Simulation summary

PET-MAD-S 1.6 (machine-learned potential) gives cubic hafnium(IV) nitride [I-43d] (-1% biaxial strain in the (111) plane) a strain energy of 2.607 meV/atom and a half-trace of the in-plane stress tensor (compression negative) of -3.831 GPa. SevenNet-l3i5 (machine-learned potential) predicts that Hf4CN3 [Pmmm] (+2.4% uniaxial strain along [001], other dimensions held) has a strain energy of 8.366 meV/atom and a uniaxial stress σ (positive in tension) of 9.174 GPa. PBEsol predicts that rhombohedral ordered AlP0.5As0.5 [R3m] (+2.25% biaxial strain in the (11-20) plane) has a strain energy of 10.68 meV/atom and a half-trace of the in-plane stress tensor (compression negative) of 3.492 GPa. PBE predicts that Ba2SnTiO6 [Fm-3m] (-2% biaxial strain in the (001) plane) has a strain energy of 11.07 meV/atom and a half-trace of the in-plane stress tensor (compression negative) of -6.454 GPa. LDA gives ZrTiO4 [P21] (-3% uniaxial strain along [010]) a strain energy of 8.565 meV/atom and a uniaxial stress σ (positive in tension) of -8.531 GPa. PET-OMat-S (machine-learned potential) predicts that monoclinic TiSnS2Se2 [Cm] (-2.4% uniaxial strain along [100]) has a strain energy of 2.190 meV/atom and a uniaxial stress σ (positive in tension) of -1.218 GPa. PBEsol gives delafossite silver indium oxide (-3.6% biaxial strain in the (10-10) plane) a strain energy of 32.87 meV/atom and a half-trace of the in-plane stress tensor (compression negative) of -10.26 GPa. PBEsol predicts that monoclinic Cs3AlO3 [P2_1/c] (+4.5% shear strain between [100] and [010]) has a strain energy of 1.517 meV/atom and a tangential stress of 0.464 GPa. PET-OMat-S (machine-learned potential) predicts that monoclinic Zr2Pd5Zn5 [Cm] (+1.6% biaxial strain in the (001) plane, other dimensions held) has a strain energy of 7.125 meV/atom and a half-trace of the in-plane stress tensor (compression negative) of 4.154 GPa. MACE-MPA-0 (machine-learned potential) predicts that orthorhombic manganese telluride [Cmcm] (-3% uniaxial strain along [010]) (remark: doubtful: it relaxed to a cell whose proportions differ from the given one's by over 8%) has a strain energy of 3.139 meV/atom and a uniaxial stress σ (positive in tension) of -1.399 GPa. PET-MAD-S 1.6 (machine-learned potential) predicts that rhombohedral VTaCSi [R3m] (+1% uniaxial strain along [0001]) has a strain energy of 1.066 meV/atom and a uniaxial stress σ (positive in tension) of 2.525 GPa. rigid-ion Morse (force field) gives trigonal ordered Mg0.25Zn0.75O [P3m1] (+1% biaxial strain in the (11-20) plane, other dimensions held) a strain energy of 2.112 meV/atom and a half-trace of the in-plane stress tensor (compression negative) of 2.838 GPa.